Simulation summary

compound & space group & system & theory & result \\
\hline
ZrTiSi4 & F222 & +1.2% uniaxial strain along [100] & GGA-PBEsol & density of states within about 0.2 eV of the Fermi energy 0.358 states/eV per atom \\
Sn$_{3}$GeO$_{8}$ & C2/m, #12 & biaxial ε$_{∥}$ = +4.5%, (010) plane & GGA-PBEsol & theoretical smallest direct gap 0.618 eV \\